Simulation summary

We ran HSE12 on CuAlTeS [#81] and found that its calculated band gap is 2.52 eV.